DFT results

Si-site B substitution at the coincidence interface joining Pnma NiSi(010) to Ta-terminated WC-type TaN(0001), one impurity atom per 1.42 nm², near-coincidence match of 5:19 surface cells, in-plane rotation 7.4°, misfit accommodated by straining TaN 3.5% and -3% by r2SCAN (remark: not checked against measurements; an idealized interface, with no sites tried inside the TaN; the host has moments that may be an artifact; the conductor would break within itself first) -> free-surface segregation energy from a substitutional site in bulk NiSi (negative if bound) (solute on the TaN fracture surface) -0.99 eV